- N interstitial near the amorphous SiO2/amorphous InGaZnO4 interface, 1.8 Å into the amorphous InGaZnO4 from interface 2, bonded to 1 Ga + 2 O at charge +3, bonded to 1 In + 1 O + 1 Si + 1 Zn at charge -1: r2SCAN (remark: one site in one model; the glass itself may hold the carrier; not converged with the cell's size; the same calculation in HSE06 missed its lab check) transition level above valence band of amorphous InGaZnO4 (+3/+2) 0.36 eV, transition level above valence band of amorphous InGaZnO4 (+2/+1) 0.59 eV
- interstitial O near the interface of amorphous HfO2 on amorphous InGaZnO4, 3.8 Å into the amorphous HfO2 from interface 1, bonded to 3 Hf at charge +2, bonded to 1 Ga + 2 Hf + 1 In at charge -2: TASK (remark: one site in one model; a metastable level in HSE06; the defect moves or rebonds away from this site; its depth differs with its charge; the same calculation in HSE06 missed its lab check) transition level above valence band of amorphous InGaZnO4 (-1/-2) 0.30 eV
- O interstitial near the amorphous Al2O3/amorphous InGaZnO4 interface, 2.3 Å into the amorphous Al2O3 from interface 1, bonded to 1 Al + 1 In + 1 O at charge +1, bonded to 2 Al + 1 In at charge -2: HISS (remark: one site in one model; a metastable level in HSE06; includes a wider rearrangement of the stack; the defect moves or rebonds away from this site; not converged with the cell's size; its depth differs with its charge; the same calculation in HSE06 missed its lab check) transition level above valence band of amorphous InGaZnO4 (-1/-2) 1.74 eV